Simulation summary

| compound | space group | system | theory | remark | result |
|---|---|---|---|---|---|
| scandium aluminate (ScAlO3) | R-3, rhombohedral | - | MACE-MPA-0+D3(BJ) (machine-learned potential) | - | ΔEf -3.46 eV atom⁻¹ |
| CdSnPSb | R3m, rhombohedral | As-for-P substitution (AsP), 1 of 7 replaced | PET-OMat-S (machine-learned potential) | - | energy of substitution -0.08 eV |
| BaBiO2Br | I4mm, tetragonal | (100) facet, slab thickness = 6.1 Å | HSE06 | - | calculated minimum direct band gap 2.678 eV |
| PdPtCd4Zn2 | Pmm2 | neutral Zn vacancy (next to 8 Cd, 2 Pd and 2 Zn), 32-atom cell, from the pure elements | PBE | - | formation energy E_f 0.10 eV |
| YPbPS | - | (110) surface slab, ca. 12 Å thick, in the ordered crystal's own setting, outermost Y sites occupied by In | PBE | - | mean NN distance 2.820 angstrom; distance between the outermost atomic planes 8.900 angstrom; substituent–host NN distance in the slab 2.733 angstrom |
| ordered Ba0.5Sr0.5TiO3 | Pm, monoclinic | N-for-O substitution (NO) (site 4 of 4), 1 of 18 replaced | PBEsol | doubtful | total magnetic moment per cell 1 μB |
| MgAgAs-type YAuPb | - | (110) facet, slab thickness = 14.3 Å | MACE-MPA-0 (machine-learned potential) | - | surface energy per unit area 0.85 J m⁻² |
| delafossite silver aluminate | R-3m, rhombohedral | (11-20) facet, slab thickness = 7.2 Å | PBEsol | - | valence band maximum below the vacuum level 5.15 eV |
| Sn2S3Se | Cm | sheet, 1 layer | r2SCAN+D3(BJ)-ATM | doubtful | hole conductivity effective mass (directional harmonic mean) 0.474 m₀ |
| SnSi2Ge3 | P3m1, trigonal | neutral H interstitial (H_i), supercell size: 48 atoms, reference: pure elements | PBEsol | - | formation energy E_f 0.81 eV |
| InGaSe2 | - | Cd substituting for In in a sheet, 25% Cd | PBE+D3(BJ) | doubtful | work function Φ 5.89 eV |
| ordered ScGa0.5Al0.5O3 | R3, rhombohedral | neutral O vacancy (VO) (site 2 of 2), 40-atom host supercell | PBEsol | doubtful | calculated widest DOS gap near the Fermi level EF 2.142 eV |
| cubic dititanium carbide | - | - | PBEsol | - | electronic density of states near the Fermi level (within about 0.4 eV) 0.520 states/eV per atom |
| K4Ta2Sb2O11N | Pm, monoclinic | pair in the far arrangement | PBEsol | doubtful | energy of the pair relative to the two isolated defects -0.110 eV |
| Hf2N2O | I4/mmm, tetragonal | (101) facet, slab thickness = 11.2 Å | HSE06@PBE | - | electron affinity χ 2.19 eV |
| C15 HfZn2 | Fd-3m | Zr substituting for Hf, 1 in 8 | r2SCAN | - | a 7.290 angstrom; avg. dopant–NN distance (16 neighbors) 3.061 angstrom; atomic volume change ΔΩ/Ω0 0.315 % |